First-principles data

Cmc21 Si2N2O(010) on a P3121 GaAsO4(0001) substrate by r2SCAN+rVV10 with HSE06 band edges -> VBO (Si2N2O − GaAsO4) 1.67 eV, CBO (Si2N2O − GaAsO4) 3.01 eV
I-42d CuInS2(110) on I-42d CuAlSe2(110), fit 2 by HSE06 -> VBO (CuInS2 − CuAlSe2) -0.06 eV